At the r2SCAN+rVV10 level, a Cl atom (bonded to Al; accepting 2 H bonds from N; one of 3 alike) of intact adsorbed AlCl3 on (111) face of TiN with NH filling all positions of the missing next nitrogen layer (at a coverage of 1.08/nm²) (remark: an idealized termination; a bond of the surface opens) shows a Cl–Al bond length of 2.17 Å, a minimum H···A hydrogen-bond distance with this atom as acceptor A and N as donor of 2.32 Å and a vertical offset Δz from the highest non-H atom of the pre-adsorption surface of 2.8 Å.